First-principles data

Q: What does r2SCAN give for a complex of Ga-site In and a Be interstitial in GaN (charge +2, Cs symmetry, local vibrational mode: the highest of 5, mainly a stretch of N-Be)?
A: The Δω_harm (¹⁴N → ¹⁵N at an N site 1.63 Å from the defect Be) is -7.5 cm⁻¹.

Q: What does r2SCAN give for a complex of Ga-site Si and Ga-site Zn in AsGa (charge 0, Cs symmetry, local vibrational mode: the 3rd highest of 3)?
A: The change in harmonic wavenumber when the defect's silicon-28 atom is replaced by silicon-30 is -10.1 cm⁻¹.

Q: What does r2SCAN give for a complex of P-site O and P-site O in InP (charge +2, C2v symmetry, local vibrational mode: the 6th highest of 6, shared by the defect's O and O, in a phonon gap) (remark: its lab check passed, but had no case like this; the structure may be metastable in r2SCAN)?
A: The harmonic wavenumber shift Δν̃ of the doubly ¹⁸O-labeled defect relative to the ¹⁶O/¹⁶O defect is -8.7 cm⁻¹.

Task: estimate the r2SCAN result for a complex of an O vacancy defect and a H interstitial in polar orthorhombic HfO2 in Pca21, #29 (charge -3, at a 3-fold site of O, C1 symmetry, local vibrational mode: the highest of 3) (remark: the structure may be metastable in r2SCAN).
Answer: harmonic frequency shift on replacing the defect's hydrogen with deuterium -540.5 cm⁻¹ and ratio of harmonic wavenumbers before and after replacing the H atom in the defect with deuterium 1.408

Task: estimate the r2SCAN result for Al on Ge's site next to interstitial O in diamond-cubic Ge in Fd-3m (at the measured lattice, charge -1, Cs symmetry, local vibrational mode: the 2nd highest of 4).
Answer: ν_harm(¹⁸O) − ν_harm(¹⁶O) for isotopic substitution of the defect O -11.2 cm⁻¹